Computed values

bismuth gold telluride BiAuTe2 (R-3m); r2SCAN+SOC; valence-band spin splitting Δv: 0.00 meV; VB spin-splitting coefficient α: 0.00 eV Å; conduction band spin-splitting energy: 0.00 meV; SOC-induced spin-splitting parameter α (conduction band): 0.00 eV Å
Y4O4Te3 (Amm2); r2SCAN+SOC; valence-band spin splitting Δv: 4 meV; VB spin-splitting coefficient α: 0.13 eV Å; conduction band spin-splitting energy: 0.00 meV; SOC-induced spin-splitting parameter α (conduction band): 0.10 eV Å